Calculated properties

With PET-OMat-S (machine-learned potential), we obtain for Ga3P2Sb [No. 119] a mean κ_lat (T = 300 K) of 19.41 W/(m K), a κ_ph(300 K) perpendicular to the c axis of 22.53 W/(m K) and an average lattice thermal conductivity of the isotopically pure crystal at room temperature of 20.01 W/(m K). Calculations on CaCd2Sb2 [P-3m1] with PBEsol yield a polycrystalline shear modulus in the Voigt-Reuss-Hill approximation of 19.18 GPa, a polycrystalline Young's modulus (Hill) of 50.39 GPa, a second-order elastic constant C11 of 83.11 GPa, a second-order elastic constant C12 of 34.71 GPa, a second-order elastic constant C13 of 25.93 GPa and a second-order elastic constant C33 of 69.86 GPa.